Calculated properties

gaseous TiCl4(thf) (name: tetrachloro(tetrahydrofuran)titanium) was studied in ωB97M-V without VV10//ωB97X-D3(BJ) (remark: not checked against measurements), where its isotropic static electronic polarizability equals 21.7 Å^3.
Within ωB97M-V without VV10//ωB97X-D3(BJ), gaseous ScCl2(OSiMe3) (name: dichloro(trimethylsiloxo)scandium) (remark: not checked against measurements) is found to have an isotropic static electronic polarizability of 18.9 Å^3.